{"formula": "gas-phase dissociation NbCl4(OtBu)⁺ → NbCl3(OtBu) + Cl⁺", "xc": "ωB97M-V//ωB97X-D3(BJ)", "remark": "not checked against measurements; the ion is at best metastable", "dissociation energy at 0 K [eV]": 6.61}
{"formula": "gas-phase dissociation Hf(NiPr2)(OMe)3⁺ → Hf(OMe)3⁺ + NiPr2", "xc": "ωB97M-V//ωB97X-D3(BJ)", "remark": "not checked against measurements", "dissociation energy at 0 K [eV]": 3.07}
{"formula": "gas-phase dissociation SbCl2(OSiMe3)⁻ → SbCl2⁻ + OSiMe3", "xc": "ωB97M-V//ωB97X-D3(BJ)", "remark": "not checked against measurements; a ground state's spin is unsure", "dissociation energy at 0 K [eV]": 3.55}
{"formula": "gas-phase dissociation MnCp(C2Me2)(CO)⁻ → Mn(C2Me2)(CO) + Cp⁻", "case": "C2Me2: 2-butyne", "xc": "ωB97M-V//ωB97X-D3(BJ)", "remark": "not checked against measurements; a ground state's spin is unsure; spin-contaminated", "dissociation energy at 0 K [eV]": 2.22}